{"formula": "CoPd2SiSr2 (001)", "sg": "C2/m", "xc": "DFT (r2SCAN)", "surface energy γ [J/m2]": 0.55}
{"formula": "HfPtSe6Te", "sg": "P2/m", "xc": "r2SCAN+rVV10", "magnetization M [Bohr magnetons per atom]": 0.00}
{"formula": "InGaSeS", "sg": "R3m", "xc": "r2SCAN+rVV10", "magnetization M [Bohr magnetons per atom]": 0.00}
{"formula": "Sr2Y2O5", "sg": "P21/m", "xc": "DFT (r2SCAN)", "formation enthalpy [eV per atom]": -3.45}
{"formula": "O5Si2Zn", "sg": "Cmme", "xc": "DFT (r2SCAN)", "volume [A^3/atom]": 14.7}
{"formula": "MnSbTi", "sg": "P4/nmm", "xc": "DFT (r2SCAN)", "volume [A^3/atom]": 18.5}
{"formula": "AlO4P", "sg": "F222", "xc": "DFT (r2SCAN)", "volumetric mass density [g/cm3]": 2.21, "energy of cohesion [eV per atom]": 5.65, "measured": "AlO4P (berlinite, P3121): density 2.57 g/cm³"}
{"formula": "UReO6", "sg": "P21/c", "xc": "r2SCAN+rVV10", "volumetric mass density [g/cm3]": 6.88, "energy relative to the most stable decomposition products [meV per atom]": 35, "energy of cohesion [eV per atom]": 6.36}
{"formula": "GeInSe", "sg": "R-3m", "xc": "r2SCAN+rVV10", "calculated direct gap Eg^dir [eV]": 0.40}
{"formula": "Al2CoGa", "sg": "Cm", "xc": "DFT (r2SCAN)", "volume [A^3/atom]": 14.3}
{"formula": "Ge4Rh2Sr", "sg": "C2/m", "xc": "DFT (r2SCAN)", "calculated band-gap energy [eV]": 0.00}
{"formula": "Sr2FeRuO6", "sg": "P1", "xc": "DFT (r2SCAN)", "magnetization M [Bohr magnetons per atom]": 0.00}